- m-hafnium(IV) oxide, Ca_Hf–Li_i, charge 0, spin 1/2, about C1 symmetry, nucleus: Hf with 7 O at 2.05 to 2.20 Å, 3.52 Å from the atom with the most spin: DD-PBE0 on HSE06 geometries (remark: this charge is never the stable one; the isotropic part lacks core polarization) ¹⁷⁷Hf isotropic hyperfine parameter a_iso -8.83 MHz, dipolar ¹⁷⁷Hf hyperfine coupling constant T (A∥ = a_iso + 2T) 0.45 MHz